Calculated properties

Calculations on RbRhS$_2$ [No. 160] (cell parameters taken from CsRhS$_2$) with PET-OMAD-S (machine-learned potential) yield a compression modulus of 53 GPa. Calculations on CdMn$_2$O$_4$ [No. 74] with DFT-HSE06 yield a compression modulus of 136 GPa. Calculations on AgBiOSe [No. 129] with SevenNet-l3i5 (machine-learned potential) yield a compression modulus of 71 GPa. Calculations on MgHfCu$_4$ [No. 216] with PET-OMAD-S (machine-learned potential) yield a compression modulus of 121 GPa. Calculations on BaCa$_3$Rh$_6$Cu$_2$ [No. 160] with MACE-MPA-0 (machine-learned potential) yield a compression modulus of 95 GPa. With DFT-r2SCAN, we obtain for LuAgO$_2$ [No. 194] a compression modulus of 123 GPa. With PET-OMat-S (machine-learned potential), we obtain for V$_2$FePt$_9$ [No. 123] a compression modulus of 220 GPa. With MACE-MPA-0 (machine-learned potential), we obtain for CaZnOTe [No. 186] a compression modulus of 49 GPa. With rev-vdW-DF2, we obtain for PbCdSe$_2$ [No. 59] (cell parameters taken from PbZnSe$_2$) a compression modulus of 43 GPa. With PET-OMat-S (machine-learned potential), we obtain for Cs2NaFeI6 [P-3m1] a compression modulus of 5 GPa. With DFT-PBEsol, we obtain for Pt$_3$AgIn$_2$ [No. 123] a compression modulus of 173 GPa. Calculations on Ir$_7$Cd [No. 225] with SevenNet-0 (machine-learned potential) yield a compression modulus of 300 GPa. Calculations on ordered Sn$_{0.5}$Si$_{0.5}$O$_2$ [No. 65] with DFT-HSE06 yield a compression modulus of 264 GPa. With DFT-HSE06, we obtain for antiperovskite Ni$_3$GaC a compression modulus of 219 GPa. Calculations on InGa$_6$As$_5$P$_2$ [No. 44] with PET-MAD-S 1.6 (machine-learned potential) yield a compression modulus of 65 GPa. With DFT-HSE06, we obtain for ordered W$_{0.5}$Mo$_{0.5}$ [No. 227] a compression modulus of 309 GPa. With DFT-r2SCAN, we obtain for Ba$_5$LiZn$_4$ [No. 123] a compression modulus of 18 GPa. With DFT-PBEsol, we obtain for Fe2Ni9Pb [P4/mmm] a compression modulus of 197 GPa. With PET-MAD-S 1.6 (machine-learned potential), we obtain for Ag$_2$CuAu$_3$ [No. 156] a compression modulus of 118 GPa. With PET-OMat-S (machine-learned potential), we obtain for Mn$_3$S$_2$Se [No. 186] a compression modulus of 54 GPa. Calculations on V$_3$IrN [No. 221] with PET-OMat-S (machine-learned potential) yield a compression modulus of 261 GPa. Calculations on Sr$_3$Sc$_2$O$_5$Te [No. 123] with DFT-HSE06 yield a compression modulus of 88 GPa. With SevenNet-l3i5 (machine-learned potential), we obtain for Ag$_3$TeS$_3$F [No. 160] a compression modulus of 34 GPa. Calculations on L21 ZrCo$_2$Al (cell parameters taken from ZrCo$_2$Ga) with DFT-r2SCAN yield a compression modulus of 174 GPa. Calculations on Ni$_5$AgSe [No. 123] with DFT-PBEsol yield a compression modulus of 178 GPa. Calculations on Au2CuPbTe4 [I-42m] with DFT-r2SCAN yield a compression modulus of 52 GPa. With EAM (force field), we obtain for Co$_5$Al$_3$ [No. 156] (cell parameters taken from Cu$_5$Al$_3$) a compression modulus of 91 GPa. With MACE-MPA-0 (machine-learned potential), we obtain for Ti$_4$MnCo [No. 65] a compression modulus of 146 GPa. Calculations on YZrPt$_2$ [No. 123] with DFT-r2SCAN yield a compression modulus of 135 GPa. Calculations on MgCdBe$_2$S$_4$ [No. 156] with DFT-r2SCAN yield a compression modulus of 72 GPa. With EAM (force field), we obtain for AuAg [No. 166] a compression modulus of 138 GPa. Calculations on La$_2$Fe$_{17}$ [No. 166] with MACE-MPA-0 (machine-learned potential) yield a compression modulus of 116 GPa.